Calculated properties

Formula & Case & Theory & Remark & d(O–Sn) [angstrom] & O(surface)-Sn(adsorbate) bond distance [angstrom] \\
\hline
rutile SnO$_2$(110) bearing terminal and bridging OH at 4.7 and 4.7 nm⁻² respectively & surface O atom (bonded to 2 Sn, and to Sn of the adsorbate; 0.7 Å below the adsorbate-free surface's top heavy atom) beside the adsorbed product of the step O-H* + O-Sn(NMe2)3* → (O)2Sn(NMe2)2* + HNMe2 (earlier: Sn(NMe2)4 binds at O-H and loses NMe2 as HNMe2), adsorbate coverage of 0.78 per nm² & r2SCAN+rVV10 & the product may have lower forms & 2.10 & 2.02 \\